{"compound": "Rh", "space_group": "Fm-3m", "system": "step along [1-12] on the (110) surface, unreconstructed, one layer high, from the vicinal (13 11 -1) surface with terraces 13.1 Å wide, mean over the Rh atoms with 7 neighbours within 3.20 Å", "method": "PBEsol", "outward relaxation perpendicular to the vicinal surface relative to the bulk-terminated position [angstrom]": -0.12, "mean bond strain with respect to the bulk crystal [%]": -2.1, "ε_d − E_F (occupied states only) [eV]": -2.39}